Computed values

r2SCAN+rVV10 run on wurtzite GaN with Mg on 25% of the cation sites and Sn on 25% of the cation sites, stress-free, one quasi-random Ga24Mg12Sn12N48 cell finished: effective coordination number of Ga = 3.9, mean bond length of gallium atoms = 1.958 Å, effective coordination number of Mg = 3.9, mean bond length of magnesium atoms = 2.062 Å, effective coordination number of Sn = 3.9, mean bond length of tin atoms = 2.058 Å
r2SCAN+rVV10 run on zincblende Ga0.75Sc0.25N with 16.7% In cation substitution, zero stress, one Ga28Sc12In8N48 special quasirandom structure (SQS) finished: effective coordination number of Ga = 4.0, mean bond length of gallium atoms = 1.966 Å, effective coordination number of Sc = 4.0, mean bond length of scandium atoms = 2.074 Å, effective coordination number of In = 4.0, mean bond length of indium atoms = 2.137 Å
r2SCAN+rVV10 run on orthorhombic Hf0.5Zr0.5O2 (Pbcn, nonpolar) doped with 6.25 cation% Ga and 3.12 anion% F, zero stress, one Hf15Zr15Ga2O62F2 special quasirandom structure (SQS) finished: effective coordination number of Ga = 5.7, mean bond length of gallium atoms = 1.985 Å, effective coordination number of Hf = 5.8, mean bond length of hafnium atoms = 2.076 Å, effective coordination number of Zr = 5.7, mean bond length of zirconium atoms = 2.094 Å
r2SCAN+rVV10 run on wurtzite GaN co-doped with Mg (16.7% of cation sites) and Hf (16.7% of cation sites), film orientation (0001), -2% biaxial strain, Ga32Mg8Hf8N48 simulation cell, one quasi-random structure finished: effective coordination number of Ga = 3.9, mean bond length of gallium atoms = 1.940 Å, effective coordination number of Mg = 4.0, mean bond length of magnesium atoms = 2.041 Å, effective coordination number of Hf = 4.0, mean bond length of hafnium atoms = 2.029 Å